DFT results

According to GFN1-xTB (tight binding), ordered MoS1.5Se0.5 in P3m1 (+1% [1-100] uniaxial strain, lateral dimensions fixed) (remark: doubtful: it relaxed to a cell whose proportions differ from the given one's by over 8%) has a strain energy per atom of 0.799 meV/atom and a uniaxial normal stress (compression negative) of 1.373 GPa.
According to MACE-MPA-0 (machine-learned potential), PtCu3 in C2/m (-2.25% biaxial strain in the (100) plane) has a strain energy per atom of 13.53 meV/atom and an average in-plane normal stress (+ tensile, − compressive) of -7.846 GPa.
At the PBEsol level, zinc-blende ZnSe in F-43m ((110) biaxial strain, ε = -2.25%) shows a strain energy per atom of 9.081 meV/atom and an average in-plane normal stress (+ tensile, − compressive) of -2.762 GPa.
At the PBEsol level, GaAlN2 in R-3m (-2% biaxial strain in the (0001) plane) shows a strain energy per atom of 15.20 meV/atom and an average in-plane normal stress (+ tensile, − compressive) of -14.09 GPa.
At the PBE level, ordered Sc0.5In0.5N in C2/m ((001) biaxial strain, ε = +1.6%) shows a strain energy per atom of 5.912 meV/atom and an average in-plane normal stress (+ tensile, − compressive) of 4.811 GPa.
According to PBEsol, ordered Cd0.5Zn0.5O in P3m1 ((0001) biaxial strain, ε = -2%) has a strain energy per atom of 5.162 meV/atom and an average in-plane normal stress (+ tensile, − compressive) of -2.952 GPa.
At the SevenNet-l3i5+D3(BJ) (machine-learned potential) level, As4 La4 O1 Zn1 in P-43m ((001) biaxial strain, ε = +1.5%) shows a strain energy per atom of 3.756 meV/atom and an average in-plane normal stress (+ tensile, − compressive) of 1.589 GPa.
According to PBE, Y2ZnO4 in R3m (-4.5% biaxial strain in the (11-20) plane) has a strain energy per atom of 25.36 meV/atom and an average in-plane normal stress (+ tensile, − compressive) of -5.580 GPa.
According to MACE-MPA-0 (machine-learned potential), Cu2 In1 O4 Sc1 in P-3m1 ((0001)-plane biaxial strain: +3%, cell clamped out of plane) has a strain energy per atom of 17.36 meV/atom and an average in-plane normal stress (+ tensile, − compressive) of 6.325 GPa.
At the SevenNet-l3i5 (machine-learned potential) level, MgCdZn2O4 in Pm (-1.6% biaxial strain in the (001) plane) shows a strain energy per atom of 3.092 meV/atom and an average in-plane normal stress (+ tensile, − compressive) of -2.289 GPa.
According to LDA, Hf1 O6 Si1 Sn1 in P2 (uniaxial [010] strain of -1.5%) has a strain energy per atom of 0.527 meV/atom and a uniaxial normal stress (compression negative) of -0.525 GPa.
According to PET-OMat-S (machine-learned potential), SbSe3 in P4/mmm (+3.6% shear strain between [001] and [100]) has a strain energy per atom of 0.765 meV/atom and a τ of 0.280 GPa.